Calculated properties

Crystal, Space group, System, measured, Functional, Remark, Result
InGaSe2, R3m, "two-dimensional (2D) nanosheet, thickness 1 layer", -, PBEsol+D3(BJ), doubtful, electron affinity 4.03 eV
Rb4Au7Sn2, R-3m, -, -, GGA-PBEsol, -, density of states within about 0.4 eV of the Fermi level 0.261 states/eV per atom
Ge2N2O(110) slab, Cmc21, thickness t = 19.7 Å, -, GGA-PBEsol, -, electron affinity 4.44 eV
Hf3S4Se2, Cm, -, -, MACE-MPA-0+D3(BJ) (machine-learned potential), -, bulk modulus 39 GPa
HgZnSe2, P63mc, "(10-10) surface, 7.2 Å film", -, GGA-PBEsol, -, mean distance to the nearest neighbour 2.448 Å; distance between the film's outermost nuclei 6.185 Å; shortest distance between two atoms 2.393 Å
Ge3Si3N8, C2, "neutral O in an interstitial position (O_i), pure-element reservoirs, 28-atom supercell", -, AM05, doubtful: it includes the strain energy of another functional's geometry, formation energy 1.08 eV
vacancy-ordered double perovskite Rb2WCl6(111) slab, Fm-3m, thickness t = 17.0 Å, -, GGA-PBEsol, -, surface energy 0.08 J/m2
CdSiS3, P3m1, "two-dimensional (2D) nanosheet, thickness 1 layer", -, PBEsol+D3+SOC, -, computed band gap 0.00 eV
Cs4As3Cl3, Cm, -, -, GGA-PBEsol, -, volume 40.1 Å³/atom
TaNb2P3(11-20) slab, P-6m2, thickness t = 10.0 Å, -, GGA-PBE, -, surface energy 2.40 J/m2
CdTe (cadmium telluride), -, "thin (110)-oriented layer, film thickness ~12 Å", -, GGA-PBE, -, computed smallest direct gap 1.235 eV
rock-salt titanium mononitride(001) slab, Fm-3m, thickness t = 4.2 Å, TiN (Fm-3m): work function 4.5 eV (approximate value), PW91, -, work function 2.72 eV
Ni2B (dinickel boride), I4/mcm, "(101) face, thickness t = 4.9 Å", -, DFT-LDA, -, work function 5.00 eV
Al5Sb4As, I-4, -, -, MACE-MPA-0 (machine-learned potential), -, shear modulus (Hill average) 26.24 GPa; Young's modulus (Hill average) 67.95 GPa; elastic constant C11 84.92 GPa; elastic constant C12 37.54 GPa; elastic constant C13 43.17 GPa; elastic constant C33 78.75 GPa
MgGeN2 (magnesium germanium nitride), P3m1, "(11-20) face, thickness t = 16.0 Å", -, PBE0@PBE, -, electron affinity 3.38 eV
InGa2Al2N5, Cm, "neutral N monovacancy (V_N) (next to 3 Ga and 1 In), 30-site supercell", -, GGA-PBEsol, doubtful: it relaxed to a cell whose proportions differ from the given one's by over 8%, net spin moment of the cell 0.938 μB; largest spin moment on one atom 0.093 μB
SnSi4C2Ge3, Cm, "neutral C monovacancy (V_C) (next to 2 Si), pure-element reservoirs, 30-atom supercell", -, GGA-PBEsol, -, formation energy 0.60 eV
TaW3Se8, P-6m2, "neutral antisite Se on the W sublattice (Se_W) (site 2 of 2), 36-site supercell", -, PBE+D3(BJ), -, density of states within about 0.4 eV of the Fermi level 0.296 states/eV per atom
Pd2Cu3, R-3m, -, -, PET-OMat-S (machine-learned potential), -, formation energy -0.03 eV/atom
Pb3S2Se, P-3m1, -, -, GGA-PBEsol, without LO-TO splitting, highest zone-center phonon 228 cm-1
GeTiO4(100) slab, P-421m, thickness t = 9.1 Å, -, DFT-LDA, -, ionization potential 8.15 eV
GaAl4Sb5(100) slab, Imm2, thickness t = 4.3 Å, -, r²SCAN, -, electron affinity 3.66 eV
C5Si, P3m1, "N on the C site (N_C) (site 5 of 5), biaxially strained by +0.75% in the (0001) plane ({111} in cubic notation), substituted fraction 1/45", -, GGA-PBEsol, -, substitution energy 2.02 eV
InGaAlAs3(11-20) slab, P3m1, thickness t = 4.2 Å, -, revPBE+D3(BJ), -, electron affinity 3.47 eV
TiSnSe4O12, P-1, -, -, r2SCAN+rVV10, -, hole mass (harmonic mean over directions) 2.286 m_e
TiTaO4, I41md, -, -, GGA-PBE, -, magnetic moment 0.17 μB/atom
Ga2AlAs3(100) slab, Imm2, thickness t = 6.0 Å, -, HSE06@PBE, -, computed band gap 0.83 eV
CdNiSe2, R3m, -, -, PET-OMat-S (machine-learned potential), -, shear modulus (Hill average) 8.28 GPa; Young's modulus (Hill average) 23.66 GPa; elastic constant C11 73.06 GPa; elastic constant C12 48.27 GPa; elastic constant C13 43.96 GPa; elastic constant C33 81.49 GPa
InP (indium(III) phosphide), I-4m2, "Pb on the In site (Pb_In), doped at 1 in 16, biaxially strained by -0.5% in the (001) plane", undoped InP (F-43m): band gap 1.34 eV (298 K), PBE0, -, computed widest gap near the Fermi level 0.473 eV; largest spin moment on one atom 0.062 μB
LuScPt2Bi2, R3m, "Zn on the Pt site (Zn_Pt) (next to 4 Bi, 3 Lu and 1 Sc), sublattice concentration 1/8", -, MACE-MPA-0 (machine-learned potential), -, substitution energy 2.61 eV
w-boron nitride, -, "neutral B monovacancy (V_B), +2.4% biaxial strain in the (0001) plane, 48-atom supercell", -, GGA-PBE, -, net spin moment of the cell 3 μB; largest spin moment on one atom 0.435 μB
K4ZnP2, R-3m, -, -, HSE, -, computed widest gap near the Fermi level 1.759 eV; computed gap between filled and empty levels 1.759 eV